| compound | symmetry | functional | result |
|---|---|---|---|
| cubic GaInNi | F$\bar{4}$3m, #216 | r²SCAN | average Bader volume per Ni atom 15.3 Å³; average Bader volume per In atom 19.3 Å³; average Bader volume per Ga atom 17.1 Å³ |
| hexagonal AlYSi | P$\bar{6}$m2, #187 | r²SCAN | average Bader volume per Y atom 16.4 Å³; average Bader volume per Al atom 12.3 Å³; average Bader volume per Si atom 31.6 Å³ |